First-principles data

crystal  space group  system  functional  remark  substitution energy E_sub [eV]
two-layer pseudowollastonite (CaSiO₃)  No. 15  gold on the silicon site (site 2 of 2), substitution level 1/6  r2SCAN+rVV10  doubtful: it includes the strain energy of another functional's geometry  11.92
NbPd12Sn3  P4/mmm  As substituting for Sn (site 2 of 2), 1 in 6  HSE06  doubtful: it includes the strain energy of another functional's geometry  1.53